Computed values

formula  space group  system  functional  calculated E_gap [eV]
rhombohedral Zn2TiSnO6  R3  constrained to the Zn2TiGeO6 lattice  HSE06  4.81
tetragonal ordered Sn0.5Ge0.5O  P4mm  -  HSE06  1.04